Computed values

defect-free bcc W, minimal cell that admits no slip, under tension along the (112) plane normal at 0 K, no transverse strain or shear, positive stress means tension by PBEsol → normal stress (at 18% strain) 46.8 GPa, normal stress (at 21% strain) 49.0 GPa, normal stress (at 24% strain) 50.5 GPa, normal stress (at 27% strain) 51.5 GPa, normal stress (at 30% strain) 52.0 GPa, normal stress (at 33% strain) 52.3 GPa
Σ7 (321)[$\bar{1}$11] symmetric tilt boundary in fcc Al doped substitutionally with Ga, 1 Ga/(0.30 nm² GB), tension ⊥ GB, T = 0 K, fixed lateral cell, 52-site bicrystal, min. width 4.9 Å, GB–GB distance 14 Å, ε vs. clean bicrystal length, tension > 0 by RPBE (remark: not fully relaxed) → normal stress (at 17.25% strain) 4.8 GPa, normal stress (at 18% strain) 4.6 GPa
fcc Cu Σ5(310)[001] symmetric tilt grain boundary with substitutional Mg, 1 Mg/(0.20 nm² GB), tension ⊥ GB, T = 0 K, fixed lateral cell, 40-site bicrystal, min. width 3.6 Å, GB–GB distance 12 Å, ε vs. clean bicrystal length, tension > 0 by RPBE → normal stress (at 18% strain) 12.4 GPa, normal stress (at 18.75% strain) 12.4 GPa, normal stress (at 19.5% strain) 12.3 GPa
defect-free fcc Ag, minimal cell that admits no slip, under tension along the (111) plane normal at 0 K, no transverse strain or shear, positive stress means tension by PBEsol → normal stress (at 18% strain) 15.2 GPa, normal stress (at 21% strain) 15.4 GPa, normal stress (at 21.75% strain) 15.3 GPa, normal stress (at 22.5% strain) 15.3 GPa, normal stress (at 24% strain) 15.2 GPa, normal stress (at 27% strain) 14.6 GPa